Computed values

CoInSi in P2$_1$/m, No. 11, +3% equibiaxial strain in (010), other strain components zero by HSE06 => theoretical bandgap energy 0.00 eV
Tl$_2$HfBr$_2$I$_4$ in C2/m, No. 12 by LDA (remark: doubtful: it includes the strain energy of another functional's geometry) => ΔH$_f$ -1.17 eV atom⁻¹
NaBiSe$_2$ in R$\bar{3}$m, No. 166 by r2SCAN => volume 26.8 Å³ per atom
In$_4$Ga$_3$N$_3$As$_4$ in R3m, No. 160 by PET-OMAD-S (machine-learned potential) => incompressibility 77 GPa
Ti$_2$WAl in P4/mmm, No. 123 by MS-PBEl => density of states N(E) averaged over approximately E$_F$ ± 0.2 eV 0.577 states/eV per atom, mean Fermi velocity ⟨v$_F$⟩ 4.070 10⁵ m/s
Ni$_4$Mg$_2$In$_5$Sn in P$\bar{4}$2m, No. 111 by LDA => volume 18.5 Å³ per atom
L12 TiPd$_3$, ε_[111] = -1.5%, uniaxial by CHGNet 0.3.0 (machine-learned potential) => strain energy per atom 1.449 meV/atom, uniaxial stress (+ tensile, − compressive) -2.067 GPa
InGaAl3P5 in R3m by r2SCAN+rVV10 => volume 21.3 Å³ per atom
Cs2NaLiZn2Se4 in C222 by LC-ωPBE => incompressibility 28 GPa
Al$_4$NAs$_2$Sb in I$\bar{4}$2m, No. 121, pressurized to 0.5 GPa by N12-SX => theoretical direct gap E$_g$,dir 1.657 eV
Ag2SeO4 in Fddd, on the lattice of Ag2SO4 by r2SCAN => theoretical direct gap E$_g$,dir 0.926 eV
MnRu in Pmma by PBEsol+DMFT => long-time d-shell moment in the paramagnet (maximum over sites) 0.581 μ_B, largest instantaneous d-electron local moment 2.197 μ_B, quasiparticle mass enhancement 1.531
Na$_2$PbGeBr$_6$ in R3, No. 146, pressurized to 3 GPa by r2SCAN => theoretical density 4.720 g/cm^3, nearest-neighbor distance averaged over all atoms 2.780 angstrom, avg. NN distance at the Na site (6 neighbors) 2.841 angstrom
ZrZnAlIn in Pmmm, No. 47 by optPBE-vdW => volume 18.9 Å³ per atom
ScGaAl$_2$N$_4$ in P3m1, No. 156 by PBEsol => long-wavelength index of refraction (isotropic average) 2.364, birefringence n$_∥$ − n$_⊥$ relative to the optic axis -0.016
Ca4Sc6O13 in I-43m by HSE06 => theoretical bandgap energy 5.18 eV